| formula | symmetry | system | theory | result |
|---|---|---|---|---|
| Pb2TaSnO6 (lead tantalum tin oxide) | No. 123 | - | LAK | density of states within about 0.2 eV of the Fermi level 0.381 states/eV per atom |
| BaSrTi2O6 (barium strontium titanium oxide) | No. 123 | +1% strain applied along the [001] axis | PBEsol | energy relative to the unstrained cell 0.975 meV/atom; uniaxial stress, positive in tension 2.667 GPa |
| ZnCdPbO3 (zinc cadmium lead oxide) | No. 99 | - | r2SCAN+rVV10 | volume 15.8 Å³ per atom |
| InAlBN3 | No. 156 | - | PBEsol | volume 10.5 Å³ per atom |
| Ta3VO10 (tantalum vanadium oxide) | No. 6 | -1% isotropic strain within the (001) plane | PBE | volume 13.6 Å³ per atom |
| GaAl2P3 (gallium aluminum phosphide) | No. 156 | -2.4% isotropic strain within the (0001) plane | GW (G0W0 from PBE) | computed smallest direct gap 3.354 eV |
| K2TaNbO6 (potassium tantalum niobium oxide) | No. 166 | - | LDA | mean electron effective mass 0.38 electron masses |
| Ca3Y3Sn2 intermetallic | No. 47 | - | PBEsol | density 4.565 g/cm³; mean distance to the nearest neighbour 3.378 Å; lattice constant a 4.735 Å; lattice constant b 4.819 Å; lattice constant c 9.953 Å; mean distance from the Y site to its 12 nearest neighbours 3.418 Å |
| Ba2TiTe4 (barium titanium telluride) | No. 139 | - | PBEsol | volume 34.5 Å³ per atom |
| cubic perovskite CsMgF3 | - | +3% strain applied along the [111] axis | PBEsol | volume 14.9 Å³ per atom |
| Co2Ni2GeSi3 | No. 6 | -4.5% biaxial strain in (100), no Poisson relaxation | PBE | density of states within about 0.2 eV of the Fermi level 0.316 states/eV per atom |
| SnGe2WO8 | Cmm2 | - | PBEsol | density 7.356 g/cm³; mean distance to the nearest neighbour 1.955 Å; lattice constant a 6.465 Å; lattice constant b 6.466 Å; lattice constant c 6.219 Å; mean distance from the W site to its 6 nearest neighbours 1.977 Å |
| HfZrMoN3 | Imm2 | - | PBE | volume 12.0 Å³ per atom |
| ZnCdCo4O8 (zinc cadmium cobalt oxide) | No. 216 | - | PBE | computed band gap 0.66 eV |
| CaHfTa2O8 (calcium hafnium tantalum oxide) | No. 3 | -2.4% strain applied along the [001] axis | PET-OMAD-S (machine-learned potential) | energy relative to the unstrained cell 4.217 meV/atom; uniaxial stress, positive in tension -4.555 GPa |
| Ba3BPO3 | No. 194 | - | SevenNet-0 (machine-learned potential) | elastic constant C44 19.19 GPa; Poisson's ratio (Hill average) 0.281; longitudinal speed of sound in a polycrystal 4.125 km/s; transverse speed of sound in a polycrystal 2.276 km/s; elastic Debye temperature 265.3 K |